Calculated properties

Formula & Symmetry & Method & Result & experimental value \\
\hline
monoclinic Rh$_{3}$Zn$_{2}$In$_{2}$ & C2/m & DFT (r2SCAN) & interband ε$_{2}$ at 0.5 eV 35; interband ε$_{2}$ at 0.75 eV 25; interband ε$_{2}$ at 1 eV 22; interband ε$_{2}$ at 1.25 eV 20; interband ε$_{2}$ at 1.5 eV 19; interband ε$_{2}$ at 2 eV 16 & - \\
rhombohedral K$_{6}$PbBr$_{8}$ & R-3 & r2SCAN+rVV10 & potassium electric field gradient (V$_{zz}$) -0.64 ×10²¹ V/m²; K quadrupolar asymmetry parameter η$_{Q}$ 0.76; K NQCC (absolute value) 0.937 MHz; highest ν$_{NQR}$(K) 0.511 MHz; lead electric field gradient (V$_{zz}$) 1.29 ×10²¹ V/m²; Pb quadrupolar asymmetry parameter η$_{Q}$ 0.00 & - \\
La3RhAg & P-1 & DFT (r2SCAN) & ρλ along the worst axis 27.7 ×10⁻¹⁶ Ω m² & - \\
Ti3Se & I-4 & DFT (r2SCAN) & Ti 3d PDOS at E$_{F}$ (states/eV/Ti atom) 0.91; Se 4p PDOS at E$_{F}$ (states/eV/Se atom) 0.051 & - \\
Hf2Ti3Bi & Fmmm & DFT (r2SCAN) & magnitude of m$_{s}$(Ti) with SOC 0.58 μB & - \\
Ag7Te2S2 & C2/m & DFT (r2SCAN) & number of 3p electrons per sulfur atom in filled states 4.9; centre of gravity of the occupied S 3p states with respect to the Fermi energy -3.15 eV & - \\
orthorhombic TmSI & Pmmn & r2SCAN+rVV10 & average volume per atom 32.6 Å3/atom & - \\
BaLa5Ag6 & Cmmm & DFT (r2SCAN) & computed band gap 0.00 eV & - \\
tetragonal Mg$_{2}$Pd$_{5}$Au & I4/mmm & DFT (r2SCAN) & mean atoms-in-molecules (AIM) charge on Mg 1.63 e; mean atoms-in-molecules (AIM) charge on Pd -0.52 e; mean atoms-in-molecules (AIM) charge on Au -0.67 e & - \\
monoclinic CrI$_{2}$Cl & C2/m & hybrid DFT (HSE06) & computed band gap 1.77 eV & - \\
Ti4InGaC2 & P-6m2 & DFT (r2SCAN) & enthalpy of formation -0.82 eV atom⁻¹ & - \\
Sc(SeH)Se & Pmn21 & r2SCAN+rVV10 & shortest H–Se bond length 1.47 Å; shortest Sc–Se bond length 2.66 Å & - \\
orthorhombic ZrRh & Cmcm & DFT (r2SCAN) & computed band gap 0.00 eV & ZrRh (phase not stated): band gap = 0 eV (a metal, no gap) \\
monoclinic SrCuIrO$_{6}$ & C2 & DFT (r2SCAN) & energy offset ΔE to the next same-spin valence band 0.05 eV & - \\
tetragonal FeNiRh$_{6}$ & P4/mmm & DFT (r2SCAN) & computed band gap 0.00 eV & - \\
Zr3NiRhPtAl3 & P-6 & DFT (r2SCAN) & electronic DOS at the Fermi energy 0.43 per eV per atom & - \\